[DD-PBE0 on HSE06 geometries] diamond cubic Si, Au_Si–Te_Si complex, charge 0, spin 1/2, about Cs symmetry, nucleus: Si with 4 Si at 2.36 to 2.37 Å, 5.9 Å from the atom with the most spin, mean of 2 alike: Voronoi atomic spin population ρ = 0.035 electrons